DFT results

* InGaZnO4 in the amorphous phase, O atom (bonded to 3 In and 1 Zn; 2.82 Å from the defect) at an O vacancy holding one H (charge -1; as H on metal; the missing O was bonded to 1 In and 2 Zn; nearest metals Zn at 1.9 Å, In at 2.2 Å, Zn at 2.4 Å, Ga at 3.0 Å and Zn at 3.5 Å): DFT-r2SCAN (remark: not checked against measurements; a learned potential made the glass; metals trap two of the electrons, and in HSE06 such forms are almost never as stable as charge +1; without the cell's charged background, about 0.2 eV higher per unit of positive charge; with the core hole its sign may differ) initial-state chemical shift of the O 1s binding energy from its mean in the defect-free film 0.09 eV, initial-state contribution to the O 1s binding energy shift, referenced to the same atom with no defect present 0.41 eV
* amorphous multicomponent oxide with In, Ga and Zn cations in a mole ratio of 4:2:3, O atom (bonded to 2 In and 1 Zn; 2.51 Å from the defect) at an O vacancy (charge +2; the missing O was bonded to 2 In and 2 Ga; nearest metals Ga at 2.3 Å, In at 2.3 Å, Ga at 2.6 Å, In at 2.6 Å and In at 3.4 Å): DFT-r2SCAN (remark: not checked against measurements; a learned potential made the glass; without the cell's charged background, about 0.2 eV higher per unit of positive charge; with the core hole its sign may differ) initial-state chemical shift of the O 1s binding energy from its mean in the defect-free film -0.46 eV, initial-state contribution to the O 1s binding energy shift, referenced to the same atom with no defect present 0.49 eV
* amorphous In-Ga-Zn oxide (In:Ga:Zn = 1:3:2), O atom (of a hydroxyl; neighbours Ga at 1.86 Å (which has 4 O), Ga at 1.87 Å (4 O); H at 1.046 Å; 1.05 Å from the defect) at interstitial H (charge -1; as a hydroxyl; nearest metals Ga at 2.4 Å, Ga at 2.4 Å, In at 2.6 Å, In at 2.6 Å and Ga at 3.0 Å): DFT-r2SCAN (remark: not checked against measurements; a learned potential made the glass; it may ionize in a larger cell; metals trap two of the electrons, and in HSE06 such forms are almost never as stable as charge +1; without the cell's charged background, about 0.2 eV higher per unit of positive charge; with the core hole its sign may differ) initial-state chemical shift of the O 1s binding energy from its mean in the defect-free film 0.95 eV, initial-state contribution to the O 1s binding energy shift, referenced to the same atom with no defect present 0.93 eV
* amorphous multicomponent oxide with In, Ga and Zn cations in a mole ratio of 5:1:3, O atom (bonded to 2 In and 1 Ga; 3.02 Å from the defect) at an O vacancy (charge 0; the missing O was bonded to 3 In and 1 Ga; nearest metals In at 2.0 Å, In at 2.1 Å, In at 2.3 Å, Ga at 2.6 Å and In at 3.5 Å): DFT-r2SCAN (remark: not checked against measurements; a learned potential made the glass; it may ionize in a larger cell; with the core hole its sign may differ) initial-state chemical shift of the O 1s binding energy from its mean in the defect-free film -0.50 eV, initial-state contribution to the O 1s binding energy shift, referenced to the same atom with no defect present -0.21 eV
* amorphous In-Ga-Zn oxide (In:Ga:Zn = 2:3:1), O atom (bonded to 2 In and 2 Ga; 2.85 Å from the defect) at interstitial H (charge -1; as H on metal; nearest metals In at 1.8 Å, In at 2.1 Å, Ga at 2.9 Å, In at 3.0 Å and Ga at 3.4 Å): DFT-r2SCAN (remark: not checked against measurements; a learned potential made the glass; usually not the lowest form at this charge; without the cell's charged background, about 0.2 eV higher per unit of positive charge; with the core hole its sign may differ) initial-state chemical shift of the O 1s binding energy from its mean in the defect-free film -0.09 eV, initial-state contribution to the O 1s binding energy shift, referenced to the same atom with no defect present -0.17 eV
* Ga2O3 in the amorphous phase, O atom (bonded to 4 Ga; to 3 Ga without the defect; 3.13 Å from the defect) at an O vacancy holding two H (charge 0; as two H on metals; the missing O was bonded to 3 Ga; nearest metals Ga at 1.8 Å, Ga at 1.8 Å, Ga at 2.5 Å, Ga at 3.1 Å and Ga at 3.5 Å): DFT-r2SCAN (remark: not checked against measurements; a learned potential made the glass; with the core hole its sign may differ) initial-state chemical shift of the O 1s binding energy from its mean in the defect-free film 0.60 eV, initial-state contribution to the O 1s binding energy shift, referenced to the same atom with no defect present 0.51 eV
* amorphous multicomponent oxide with In, Ga and Zn cations in a mole ratio of 1:2:1, O atom (bonded to 2 In, 1 Ga and 1 Zn; 2.96 Å from the defect) at interstitial H (charge -1; as a hydroxyl; nearest metals Ga at 2.3 Å, In at 2.4 Å, Ga at 2.6 Å, Zn at 2.6 Å and In at 2.6 Å): DFT-r2SCAN (remark: not checked against measurements; a learned potential made the glass; metals trap two of the electrons, and in HSE06 such forms are almost never as stable as charge +1; includes a lasting rearrangement of the glass; without the cell's charged background, about 0.2 eV higher per unit of positive charge; with the core hole its sign may differ) initial-state chemical shift of the O 1s binding energy from its mean in the defect-free film 0.12 eV, initial-state contribution to the O 1s binding energy shift, referenced to the same atom with no defect present 0.45 eV
* amorphous In-Ga-Zn oxide (In:Ga:Zn = 3:1:2), O atom (bonded to 3 In; 3.31 Å from the defect) at interstitial H (charge -1; as a hydroxyl; nearest metals Ga at 2.5 Å, In at 2.8 Å, Zn at 2.8 Å, Zn at 3.2 Å and Ga at 3.3 Å): DFT-r2SCAN (remark: not checked against measurements; a learned potential made the glass; it may ionize in a larger cell; metals trap two of the electrons, and in HSE06 such forms are almost never as stable as charge +1; without the cell's charged background, about 0.2 eV higher per unit of positive charge; with the core hole its sign may differ) initial-state chemical shift of the O 1s binding energy from its mean in the defect-free film -0.40 eV, initial-state contribution to the O 1s binding energy shift, referenced to the same atom with no defect present 0.03 eV
* amorphous In-Ga-Zn oxide (In:Ga:Zn = 2:1:1), O atom (bonded to 1 In and 2 Ga; 3.27 Å from the defect) at an O vacancy (charge 0; the missing O was bonded to 1 Ga and 2 Zn; nearest metals Ga at 1.6 Å, Zn at 1.6 Å, Zn at 2.8 Å, Zn at 3.0 Å and Zn at 3.3 Å): DFT-r2SCAN (remark: not checked against measurements; a learned potential made the glass; with the core hole its sign may differ) initial-state chemical shift of the O 1s binding energy from its mean in the defect-free film 0.04 eV, initial-state contribution to the O 1s binding energy shift, referenced to the same atom with no defect present -0.20 eV
* amorphous In-Zn oxide (In:Zn = 1:1), O atom (bonded to 2 In and 1 Zn; to 3 In and 1 Zn without the defect; 3.39 Å from the defect) at an O vacancy (charge 0; the missing O was bonded to 3 In and 1 Zn; nearest metals Zn at 1.8 Å, In at 2.0 Å, In at 2.5 Å, In at 2.7 Å and Zn at 2.8 Å): DFT-r2SCAN (remark: not checked against measurements; a learned potential made the glass; with the core hole its sign may differ) initial-state chemical shift of the O 1s binding energy from its mean in the defect-free film -0.49 eV, initial-state contribution to the O 1s binding energy shift, referenced to the same atom with no defect present -0.38 eV
* In2O3 in the amorphous phase, O atom (bonded to 3 In; 1.80 Å from the defect) at interstitial H (charge +1; as a hydroxyl; nearest metals In at 2.6 Å, In at 2.6 Å, In at 2.9 Å, In at 3.0 Å and In at 3.2 Å): DFT-r2SCAN (remark: not checked against measurements; a learned potential made the glass; without the cell's charged background, about 0.2 eV higher per unit of positive charge; with the core hole its sign may differ) initial-state chemical shift of the O 1s binding energy from its mean in the defect-free film -0.17 eV, initial-state contribution to the O 1s binding energy shift, referenced to the same atom with no defect present 0.24 eV